Simulation summary

Within GFN1-xTB (tight binding), GaAlP₂ [P4̄m2] is found to have a min. optical phonon freq. at Γ (imag. as negative) of 106.0 cm⁻¹.
CoSn2 [I4/mcm] (+3% biaxial strain in the (001) plane) was studied in PBEsol, where its min. optical phonon freq. at Γ (imag. as negative) equals 88.39 cm⁻¹.
Al2AsSb [R3m] (+1.6% biaxial strain in the (0001) plane, other dimensions held) was studied in PET-OMat-S+D3(BJ) (machine-learned potential), where its min. optical phonon freq. at Γ (imag. as negative) equals 57.17 cm⁻¹.
Cu₃CdO₄ [P3m1] was studied in PET-OMat-S (machine-learned potential), where its min. optical phonon freq. at Γ (imag. as negative) equals 24.08 cm⁻¹.
Within LDA, δ-tungsten mononitride (+1% biaxial strain in the (0001) plane) is found to have a min. optical phonon freq. at Γ (imag. as negative) of 490.6 cm⁻¹.
orthorhombic ruthenium diboride (+1.6% biaxial strain in the (001) plane) was studied in PBEsol, where its min. optical phonon freq. at Γ (imag. as negative) equals 132.9 cm⁻¹.
Within PBEsol, YAl3Ga2N6 [P3m1] (-1.2% biaxial strain in the (0001) plane) is found to have a min. optical phonon freq. at Γ (imag. as negative) of 78.28 cm⁻¹.
SnSi₄Ge₅ [I4̄m2] (-3.6% biaxial strain in the (001) plane, other dimensions held) was studied in PET-OMat-S (machine-learned potential), where its min. optical phonon freq. at Γ (imag. as negative) equals 46.18 cm⁻¹.
Al₄VHgSe₈ [F4̄3m] was studied in PET-OMat-S (machine-learned potential), where its min. optical phonon freq. at Γ (imag. as negative) equals 53.98 cm⁻¹.
β-indium monoselenide was studied in PBE+D3(BJ), where its min. optical phonon freq. at Γ (imag. as negative) equals 10.55 cm⁻¹.
Within RPBE, Sn₂PbSSe₂ [P3̄m1] (-3.6% biaxial strain in the (11-20) plane) is found to have a min. optical phonon freq. at Γ (imag. as negative) of -38.45 cm⁻¹.
germanium monosulfide [R3m] was studied in RPBE (remark: doubtful: it relaxed to a cell whose proportions differ from the given one's by over 8%), where its min. optical phonon freq. at Γ (imag. as negative) equals 137.3 cm⁻¹.
NiCo₂RuSi₈ [Cmmm] was studied in PET-OMat-S (machine-learned potential), where its min. optical phonon freq. at Γ (imag. as negative) equals 58.83 cm⁻¹.
Within MACE-MPA-0 (machine-learned potential), PbCu₆O₅ [I4mm] is found to have a min. optical phonon freq. at Γ (imag. as negative) of -109.4 cm⁻¹.
AgNaCl2 [R-3m] was studied in PET-MAD-S 1.6 (machine-learned potential), where its min. optical phonon freq. at Γ (imag. as negative) equals 78.47 cm⁻¹.
Within PET-OMat-S (machine-learned potential), GaPtCuMn [F4̄3m] is found to have a min. optical phonon freq. at Γ (imag. as negative) of 103.1 cm⁻¹.
Within PBEsol, B₂PN [P4̄m2] is found to have a min. optical phonon freq. at Γ (imag. as negative) of 401.6 cm⁻¹.
MgRbCsSe₂ [P4̄m2] was studied in PET-OMat-S+D3(BJ) (machine-learned potential), where its min. optical phonon freq. at Γ (imag. as negative) equals 46.70 cm⁻¹.
Within rigid-ion Morse (force field), magnesium metasilicate [R3c] (-1.6% uniaxial strain along [1-100]) is found to have a min. optical phonon freq. at Γ (imag. as negative) of 203.8 cm⁻¹.
Within PET-OMAD-S (machine-learned potential), GeSi₅ [P3m1] is found to have a min. optical phonon freq. at Γ (imag. as negative) of 77.31 cm⁻¹.
Within PBEsol, magnesium hafnate [R32] is found to have a min. optical phonon freq. at Γ (imag. as negative) of 147.0 cm⁻¹, an orientationally averaged electronic relative permittivity ε_r,∞ of 4.006, an orientationally averaged refractive index in the long-wavelength limit of 2.002 and a n_e − n_o of 0.040.
SnGe₂SiO₈ [P2/m] was studied in rigid-ion Morse (force field), where its min. optical phonon freq. at Γ (imag. as negative) equals -118.1 cm⁻¹.
Within PBEsol, an atomically thin sheet of gallium selenide is found to have a min. optical phonon freq. at Γ (imag. as negative) of 54.20 cm⁻¹.
Measurements on WSe2 (P63/mmc) find a refractive index of 4.5. Within PBE+D3(BJ), 2H-tungsten diselenide [P6₃/mmc] is found to have a min. optical phonon freq. at Γ (imag. as negative) of 26.56 cm⁻¹, an orientationally averaged electronic relative permittivity ε_r,∞ of 13.08 and an orientationally averaged refractive index in the long-wavelength limit of 3.616.
HgCdSSe [R3m] (-2% biaxial strain in the (0001) plane) was studied in revPBE, where its min. optical phonon freq. at Γ (imag. as negative) equals 19.48 cm⁻¹.
chalcopyrite ZnSiAs2 [I-42d] (-3% biaxial strain in the (001) plane) was studied in PBEsol, where its min. optical phonon freq. at Γ (imag. as negative) equals 68.09 cm⁻¹.
hafnium disulfide [Fd3̄m] was studied in PET-OMat-S (machine-learned potential), where its min. optical phonon freq. at Γ (imag. as negative) equals 44.11 cm⁻¹.
GaInN₂ [P3m1] was studied in GFN1-xTB (tight binding), where its min. optical phonon freq. at Γ (imag. as negative) equals 78.72 cm⁻¹.
Within PET-MAD-S 1.6 (machine-learned potential), GaInTe₂ [I222] (-4.5% biaxial strain in the (001) plane, other dimensions held) is found to have a min. optical phonon freq. at Γ (imag. as negative) of -45.33 cm⁻¹.
SnZnAg₂H₈ [P3m1] was studied in PET-MAD-S 1.6 (machine-learned potential), where its min. optical phonon freq. at Γ (imag. as negative) equals -1018 cm⁻¹.
LiCuIBr [R3m] was studied in PBE, where its min. optical phonon freq. at Γ (imag. as negative) equals 31.45 cm⁻¹.
NbTi₂CN₂ [P3̄m1] was studied in MACE-MPA-0 (machine-learned potential), where its min. optical phonon freq. at Γ (imag. as negative) equals 120.2 cm⁻¹.